First-principles data

- lanthanum disilicate [P2₁/m]: MACE-MPA-0+D3(BJ) (machine-learned potential) isotropic shear modulus μ (Hill approximation) 42.19 GPa, Hill Young's modulus E_H 110.2 GPa, Poisson's ratio from the Hill-averaged bulk and shear moduli 0.306, v_L (polycrystal) 5.748 km s⁻¹, transverse sound velocity v_t of the polycrystalline aggregate 3.041 km s⁻¹, θ_D from elastic constants 412.6 K
- Ag2CuIn [P3m1]: PBEsol heat of formation 0.10 eV per atom
- Ga₂AlAs₂Sb [I4̄m2]: r2SCAN calculated smallest direct gap 0.559 eV
- C₃Si₃N₈ [Pm]: PBE calculated electronic band gap 2.32 eV
- PtNi₅Si₃ [Amm2]: PBEsol density of states within about 0.2 eV of the Fermi energy 0.271 states/eV per atom
- hcp cobalt [P6₃/mmc], under biaxial strain of +1.6% in the (0001) plane: r2SCAN lowest optical-branch frequency at the BZ center (negative for an imaginary mode) -268.6 cm-1
- Sr₃HfTi₂O₉ [P3̄m1]: LDA calculated smallest direct gap 2.426 eV
- zinc-blende InP [F-43m]: PBEsol (remark: doubtful) static k value 15.1; vs measured: static permittivity = 12.4 (zincblende, 298 K)
- zirconium orthosilicate [F4̄3m], under 5 GPa pressure: PBE+SOC (remark: doubtful) hole eff. mass (directional harmonic avg.) 2.251 m_0
- TaPtAl₂ [I4/mmm]: PBEsol volume 15.5 Å3/atom
- Fe₅CoSe₆ [P3̄m1]: PBE heat of formation -0.09 eV per atom
- Ta₂Nb₂WC₅ [R3̄m], under biaxial strain of -2% in the (0001) plane: PBEsol energy relative to the unstrained structure 17.27 meV per atom, average in-plane stress (tensile positive) -12.86 GPa
- Li₂Sn₂C₃ [R3m]: PBE density of states within about 0.2 eV of the Fermi energy 0.346 states/eV per atom
- CoCuAl3 [P3m1], -1% biaxial strain in the (11-20) plane: EAM (force field) energy relative to the unstrained structure 0.805 meV per atom, average in-plane stress (tensile positive) -0.823 GPa
- SnSi₃C₂Ge₂ [P3m1]: LDA (remark: doubtful: it includes the strain energy of another functional's geometry) heat of formation 0.18 eV per atom
- PZT 50/50 [P4mm], under biaxial strain of -1% in the (001) plane: PBEsol (remark: doubtful) electron effective mass m* 0.83 m_0
- Mg₃Cu₂O₅ [R3̄m]: MACE-MPA-0 (machine-learned potential) heat of formation -1.85 eV per atom
- 2H-silver nickelate [P6₃/mmc]: PBE (remark: doubtful) spin polarisation in the vicinity of the Fermi level 76.71 %
- Pd4Se3S5 [R3]: r2SCAN volume 18.4 Å3/atom
- ZnBi₂SnO₆ [R3], uniaxial strain ∥ [112̄0]: +0.5%: PBEsol volume 13.4 Å3/atom
- MgCdSn₂O₆ [R3], uniaxial strain ∥ [0001]: +3%: HSE06@PBE calculated electronic band gap 3.34 eV
- sulphur [P3₂21], under biaxial strain of -0.75% in the (0001) plane: HSE06@PBE calculated electronic band gap 2.87 eV; vs measured: unstrained S (Fddd): band gap = 2.65 eV (298 K)
- WMoO₆ [Fm3̄m], ε_biax = +2.4% in the (001) plane, all other strains zero: HSE06@PBE (remark: doubtful: the smearing may have much effect on the result) calculated electronic band gap 1.61 eV
- zinc-blende SnGe: LDA Fermi-level density of states 0.038 states/eV per atom, isotropic shear modulus μ (Hill approximation) 32.67 GPa, Hill Young's modulus E_H 82.09 GPa, stiffness matrix element C11 87.16 GPa, stiffness matrix element C12 40.59 GPa, stiffness matrix element C44 41.00 GPa